{"compound": "wurtzite AlN", "space_group": "P63mc", "system": "Mn on Al's site, charge +1, spin 3/2, about Cs symmetry, nucleus: Al with 4 N at 1.87 to 1.95 Å, 3.08 Å from the atom with the most spin", "method": "PBEsol on HSE06 geometries", "aluminum-27 nuclear quadrupole coupling eQV_zz/h [MHz]": 7.26, "spin density integrated over the atom's Voronoi cell [electrons]": 0.006}
{"compound": "SiHCl3 adsorbed on Si0.5Ge0.5(100), with OH on each dimer's Si and H on its Ge, on alternate sides of the row", "system": "coverage 0.82 per nm², reacted: split into SiOHCl3 (with OH from the surface, unbound) and H (on Si), 1 Si-H bond opened", "method": "r2SCAN+rVV10", "remark": "not checked against measurements; one random arrangement of the alloy; other products may be lower", "adsorption energy with surface reaction, referenced to the gas-phase molecule (exothermic negative) [eV]": -1.00}
{"compound": "2H-MoS2", "space_group": "P63/mmc", "system": "N on S's site next to Ti on Mo's site, 2H polytype, at the measured lattice, charge -1, atom: Mo with 1 N at 1.98 Å and 5 S at 2.40 to 2.43 Å, 2.0 Å from the defect", "method": "r2SCAN ΔSCF", "remark": "such values missed their lab check, which had only other elements", "Mo 3d BE shift vs. pristine crystal [eV]": -0.49, "Mo 3d initial-state CLS vs. defect-free bulk [eV]": -0.47, "final-state contribution to the Mo 3d core-level shift relative to the perfect crystal [eV]": -0.02}
{"compound": "gas-phase dissociative ionization e⁻ + SiPhF2 → SiF2⁺ + Ph + 2 e⁻", "method": "CCSD(T)//ωB97X-D3(BJ)", "remark": "not checked against measurements", "thermodynamic threshold energy at 0 K [eV]": 12.94}
{"compound": "V2N", "space_group": "P-31m", "system": "F interstitial defect, p(F2) = 1 bar, compound formation neglected", "method": "RPBE on rescaled r2SCAN geometries", "remark": "not checked against measurements", "common logarithm of the equilibrium F-to-host atom ratio in solid solution at 100 °C": -7.1, "common logarithm of the equilibrium F-to-host atom ratio in solid solution at 400 °C": -6.2, "common logarithm of the equilibrium F-to-host atom ratio in solid solution at 800 °C": -5.7}
{"compound": "gaseous C6HF5", "system": "name: pentafluorobenzene", "method": "G0W0@ωB97X-D3(BJ)//ωB97X-D3(BJ)", "binding energy of occupied level 1, counted from the highest, with levels of like energy grouped [eV]": 9.9, "binding energy of occupied level 2, counted from the highest, with levels of like energy grouped [eV]": 10.2, "binding energy of occupied level 3, counted from the highest, with levels of like energy grouped [eV]": 13.1, "binding energy of occupied level 4, counted from the highest, with levels of like energy grouped [eV]": 14.2, "binding energy of occupied level 5, counted from the highest, with levels of like energy grouped [eV]": 14.5, "binding energy of occupied level 6, counted from the highest, with levels of like energy grouped [eV]": 15.1}
{"compound": "an extra Cl atom in amorphous Ru80P20", "system": "in one cell, at the highest saddle of the easiest endless path, with nearby atoms Ru 2.20, Ru 2.24, Ru 2.24, Ru 2.27, Ru 2.29, Ru 2.74 Å away, without zero-point energy", "method": "RPBE on rescaled r2SCAN geometries", "remark": "not checked against measurements; a most stable site has a host atom moved to another place, and a lower one may have been missed; for H in metallic glasses such barriers are mostly above the measured ones; a learned potential made the glass", "activation energy for diffusion Qd [eV]": 2.53}
{"compound": "NH2- and H-passivated Si(100)-2×1 (one of each per dimer, NH2 lining one side of the row and H the other)", "system": "surface N atom (bonded to 2 H and Si, and to Si of the adsorbate; 0.1 Å above the adsorbate-free surface's top heavy atom) beside intact adsorbed SiF4, adsorption density 0.85 nm⁻²", "method": "r2SCAN on r2SCAN+rVV10 geometries", "Bader charge on N in the ground state [e]": -1.66, "QTAIM charge of N in the presence of the core hole, including the hole's charge [e]": -1.47}
{"compound": "hydroxylated w-ZnO(0001) with a bridging OH coverage of 5.6 nm⁻²", "system": "Sn atom (in C5H15N2Sn; bonded to 2 N and C, and to 2 O of the surface) of the adsorbed product of the step O-H* + SnMe(NMe2)3 → O-SnMe(NMe2)2* + HNMe2, adsorption density 0.92 nm⁻²", "method": "r2SCAN ΔSCF on r2SCAN+rVV10 geometries", "remark": "not checked against measurements; the slab has an unscreened polarization field; the product may have lower forms", "core-level Sn 3d5/2 binding-energy shift (relative to Sn bonded to 3 N and C in gaseous SnMe(NMe2)3) [eV]": -2.32, "initial-state part of the Sn 3d5/2 shift (relative to Sn bonded to 3 N and C in gaseous SnMe(NMe2)3) [eV]": -1.26, "final-state (screening) part of the Sn 3d5/2 shift (relative to Sn bonded to 3 N and C in gaseous SnMe(NMe2)3) [eV]": -1.06}
{"compound": "amorphous InGaZnO_x (In/Ga/Zn molar ratio 1/4/1)", "system": "Ga atom (neighbours O at 1.85, 1.89, 1.94 and 2.00 Å; H at 1.63 Å; nearest metal Ga at 3.09 Å; 1.63 Å from the defect) at interstitial H (charge -1; as H on metal; nearest metals Ga at 1.6 Å, Zn at 1.8 Å, Ga at 2.8 Å, Ga at 2.9 Å and Ga at 3.0 Å)", "method": "DFT-r2SCAN", "remark": "not checked against measurements; a learned potential made the glass; usually not the lowest form at this charge; without the cell's charged background, about 0.2 eV higher per unit of positive charge; with the core hole its sign may differ", "initial-state Ga 1s binding energy relative to the average for gallium in the defect-free film [eV]": -0.74, "initial-state gallium 1s core-electron binding energy minus that of the same atom without the defect [eV]": -0.62}
{"compound": "beta-Ga2O3", "system": "defect pair of a Li dopant on a Ga site and a F dopant on an O site, charge 0, spin 1/2, on the Ga site with 4 O at a mean 1.84 Å and the O site with 3 Ga at a mean 1.91 Å, about C1 symmetry, nucleus: Ga with 4 O at 1.83 to 1.86 Å, 3.33 Å from the atom with the most spin", "method": "DFT-HSE06", "remark": "the isotropic part lacks core polarization", "⁶⁹Ga principal hyperfine coupling constant (smallest in magnitude) [MHz]": -13.4, "intermediate-magnitude principal value of the ⁶⁹Ga hyperfine tensor [MHz]": -14.7, "⁶⁹Ga A-tensor eigenvalue of largest magnitude [MHz]": -14.9}
{"compound": "amorphous InGaZnO_x (In/Ga/Zn molar ratio 2/3/1)", "system": "O atom (bonded to 1 In, 1 Ga and 1 Zn at 1.82 to 2.10 Å), quenched structure 5, no defects", "method": "DFT-r2SCAN", "remark": "such values missed their lab check; a learned potential made the glass", "electric quadrupole coupling constant C_Q of the O-17 nucleus [MHz]": 4.22, "EFG asymmetry parameter η": 0.43}
{"compound": "Al-site Co at the Σ11 (113) symmetric grain boundary ([1-10] tilt axis) of L12-type Al3Sc", "system": "one impurity atom per 1.11 nm²", "method": "DFT-PBEsol", "remark": "not checked against measurements", "lowest segregation energy, referenced to a substitutional site in bulk Al3Sc (negative values favour segregation) [eV]": 0.19}
{"compound": "rhombohedral LaAlO3", "space_group": "R-3c", "system": "Hf on Al's site next to interstitial H, charge 0", "method": "DFT-r2SCAN", "remark": "such values missed their lab check", "initial-state O 1s BE shift vs. the perfect crystal (avg. of 2 atoms, 4.3 Å from defect center) [eV]": -0.25}
{"compound": "GaN", "system": "defect pair of a Fe dopant on a Ga site and a B dopant on a Ga site, charge +1, spin 3, about C1 symmetry, nucleus: Fe with 4 N at 1.94 to 2.06 Å, part of the defect and with the most spin", "method": "PBEsol on HSE06 geometries", "remark": "a state with opposed spins is lower; not HSE06's ground state", "spin density integrated over the atom's Voronoi cell [electrons]": 3.844}
{"compound": "EtOH adsorbed on hydroxylated α-Al2O3(0001), with 5.1 terminal OH and 5.1 bridging OH per nm²", "system": "intact molecule, surface coverage 0.73 nm^-2", "method": "HSE06-D3//r2SCAN+rVV10", "remark": "not checked against measurements; a bond of the surface opens", "electronic adsorption energy ΔE_ads, exothermic negative [eV]": -1.12}